First-principles data

SevenNet-0 (machine-learned potential) gives CsMgCl₃ (R-3m, No. 166) a formation energy of -2.03 eV/atom. DFT (PBEsol) gives BiRuO₃ (R3c, No. 161) a lattice constant a of 5.735 Å, a lattice constant c of 12.41 Å, a density of 10.09 g/cm³, a mean distance to the nearest neighbour of 2.098 Å and a mean distance from Ru to its 6 nearest neighbours of 2.043 Å. PET-OMat-S (machine-learned potential) predicts that Si2GeSn (P3m1) has a volume of 24.9 Å³/atom. DFT (r2SCAN) gives the Pb₃C₂Ge (11-20) surface (P3m1, No. 156) (film thickness 8.0 Å) an electron affinity of 4.22 eV.